Crystal; System; Functional; Remark; Result
wurtzite-type AlN with zinc substituted on 25% and tungsten on 8.33% of the cation sites; fully relaxed, single Al32Zn12W4N48 SQS; r²SCAN+rVV10; "this method missed its lab check; the gap is narrow, which makes responses unsure"; "ε∞ (E ⊥ c) 5.67; high-frequency dielectric constant parallel to the c axis 5.83"
Zr impurity at the Σ9 (221)[1-10] symmetric tilt grain boundary in face-centered cubic Cu; replacing the most tightly squeezed copper atom, one solute atom for every 0.77 nm²; DFT (r2SCAN); this method missed its lab check; E_seg relative to a substitutional site in bulk Cu (negative if bound) -0.03 eV